Computed values

compound	symmetry	case	experiment	functional	result
CoNi3	R-3m, rhombohedral	uniaxial [0001] strain of -0.5%	-	PET-OMat-S (machine-learned potential)	average volume per atom 10.7 Å³/atom
pyrophanite (MnTiO3)	-	biaxially strained by -4.5% in the (0001) plane	unstrained MnTiO3 (I, R-3): ordered moment 4.55 μB (for Mn, neutron diffraction)	DFT-PBEsol	largest single-site spin moment (m_max) 4.104 Bohr magnetons; strain energy 47.60 meV/atom; mean biaxial stress (tension positive) -16.23 GPa